Formula, Symmetry, Case, Functional, Remark, Electron affinity χ [eV]
2H-BaNiO3(11-20) slab, -, d_slab = 8.4 Å, HSE, -, 3.6
Ge2PtS2Te2, -, "neutral vacant germanium site in a sheet, 35-atom host supercell", r2SCAN+D3(BJ)-ATM, doubtful, 4.8
Bi2O2ClBr, -, "neutral bromine antisite on the chlorine site in a sheet, -2% in-plane biaxial strain, 24-atom supercell", HSE, -, 4.1
PbSbO2I(110) slab, No. 11, d_slab = 11.0 Å, HSE, -, 3.2